Calculated properties

PBEsol predicts that a native Zr interstitial in Zr4Al3 (space group P6/mmm) (remark: the same calculation in r2SCAN missed its lab check on diffusion in compounds; its lowest form is Zr on Al's site plus Al interstitial; a lower path may exist) has a saddle-point energy relative to the unreconstructed defect, along c of 0.68 eV.